DFT results

Task: estimate the r²SCAN+rVV10 result for polar orthorhombic (Pca21) ZrO<sub>2</sub> with Sm on 18.8% of the cation sites and compensating vacancies on 4.69% of the O sites (stress-free, one quasi-random Zr26Sm6O61 cell) (remark: the polar phase is strongly distorted).
Answer: average dynamical charge of Sm, Born (transverse) 4.08 e, average dynamical charge of Zr, Born (transverse) 5.31 e and average dynamical charge of O, Born (transverse) -2.67 e